Simulation summary

YBiSnO6 in P2/c by r²SCAN+rVV10 → magnetic moment 0.00 μB/atom
MnCuGe in F-43m by r2SCAN → magnetic moment 1.35 μB/atom
MgIn2SiN4 in P42/nnm by r2SCAN → magnetic moment 0.00 μB/atom
chromium germanium carbide MAX phase by PBEsol (remark: the magnetic order is undecided) → magnetic moment 0.00 μB/atom
LuCo2Tl in Pmma by r2SCAN (remark: the magnetic order is undecided) → magnetic moment 0.00 μB/atom
CuSeS in Pmn21 by r²SCAN+rVV10 → magnetic moment 0.00 μB/atom
Ga3AlO6 in P-1 by r2SCAN → magnetic moment 0.00 μB/atom
YCu3CrTc3O12 in R-3 by r²SCAN+U → magnetic moment 0.15 μB/atom
Ni3GaP3 in P63/mmc by r²SCAN+rVV10 → magnetic moment 0.00 μB/atom
trinickel diarsenide (Ni3As2) in P-6m2 by r²SCAN+rVV10 → magnetic moment 0.00 μB/atom
Ag2MnSe3S in P3m1 by r²SCAN+rVV10 → magnetic moment 0.00 μB/atom
Na4LiH5 in Immm by r2SCAN → magnetic moment 0.00 μB/atom